First-principles data

Within WC, Cu_Mn in MnAu4Al2 [I4/mmm] (1 in 4) is found to have a density of states within about 0.4 eV of the Fermi energy of 0.399 states/eV per atom, a spin polarization ratio near the Fermi energy of -3.91 %, a net spin magnetic moment per cell of 3.221 μ_B and a maximum local spin moment of 3.486 μ_B.

A neutral Se vacancy in TiMo3S6Se2 [Pmm2] (48-atom cell) was studied in rVV10, where its density of states within about 0.4 eV of the Fermi energy equals 0.419 states/eV per atom.

Hf2IrSi2 [C2/m] was studied in r2SCAN+SOC, where its density of states within about 0.4 eV of the Fermi energy equals 0.335 states/eV per atom.

Within HSE06, O_i⁰ in TiW2MoAl12 [Pmm2] (32-atom cell) is found to have a density of states within about 0.4 eV of the Fermi energy of 0.212 states/eV per atom.

Sn_i⁰ in Au3In4Sn2 [P-3m1] (36-atom cell) was studied in HSE06, where its density of states within about 0.4 eV of the Fermi energy equals 0.306 states/eV per atom.

Ti_Hf⁰ in HfTiGe [P4/nmm] (24-atom cell) was studied in r2SCAN, where its density of states within about 0.4 eV of the Fermi energy equals 0.744 states/eV per atom.

Within r2SCAN, Nb5Si2P [Fmmm] is found to have a density of states within about 0.4 eV of the Fermi energy of 0.487 states/eV per atom.

Within r2SCAN+SOC, Si substituting for Al (5-fold site) in La2AuZn4Al3 [P-4m2] (1 in 12) is found to have a density of states within about 0.4 eV of the Fermi energy of 0.421 states/eV per atom.